Computed values

## cubic BN (F-43m), V_B-V_N associate, charge +2, spin 1, about C3v symmetry, nucleus: B with 4 N at 1.52 to 1.58 Å, 1.52 Å from the atom with the most spin, mean of 6 alike
r2SCAN on HSE06 geometries results
remark: in a test radical the isotropic part was over 25% off the all-electron value
isotropic ¹¹B hyperfine coupling a: -8.71 MHz
axial ¹¹B hyperfine coupling b (A∥ = a + 2b): 1.43 MHz

## 4H-SiC (P6_3mc), B_Si-O_C associate, 4H polytype, charge 0, spin 1/2, on the hexagonal site of C and the quasi-cubic site of Si, about Cs symmetry, nucleus: B with 3 C at 1.65 Å, part of the defect and with the most spin
PBEsol on HSE06 geometries results
isotropic ¹¹B hyperfine coupling a: 23.3 MHz
axial ¹¹B hyperfine coupling b (A∥ = a + 2b): 13.0 MHz
quadrupole coupling eQVzz/h of ¹¹B: 2.65 MHz
net spin on the atom (in its Voronoi cell): 0.196 electrons

## alpha-quartz SiO2 (P3_221), B_Si-Ga_Si associate, charge -1, spin 1/2, about C1 symmetry, nucleus: B with 4 O at 1.43 to 1.53 Å, part of the defect, 1.53 Å from the atom with the most spin
r2SCAN on HSE06 geometries results
remark: in a test radical the isotropic part was over 25% off the all-electron value
isotropic ¹¹B hyperfine coupling a: -18.9 MHz
axial ¹¹B hyperfine coupling b (A∥ = a + 2b): 2.80 MHz